PBEsol run on CsH4Rb3 (space group Pm-3m, no. 221), neutral V_{Rb}, 32-atom cell, from the pure elements finished: E_f = 2.65 eV
PET-OMat-S+D3(BJ) (machine-learned potential) run on defect chalcopyrite CdGa2Se4 (space group I-4), neutral Ga-on-Cd antisite, under +3% of biaxial strain in the (001) plane, 35-atom cell, from the pure elements finished: E_f = 0.46 eV
LDA run on CdO4Zn3 (space group P3m1, no. 156), neutral V_{Zn} (site 1 of 3), 32-atom cell, from the pure elements (remark: doubtful: it includes the strain energy of another functional's geometry) finished: E_f = 5.61 eV
r²SCAN run on Cd2Zn2S3Se (space group Pm), neutral Se interstitial, 32-atom cell, from the pure elements finished: E_f = 1.68 eV